DFT results

formula & method & remark & shortest Sn–Sn interatomic distance [angstrom] \\
\hline
twin boundary on the (211) plane of β-Sn & DFT (r2SCAN) & r2SCAN puts another bulk phase lower; a lower structure may exist; may depend on the cell's size & 3.00 \\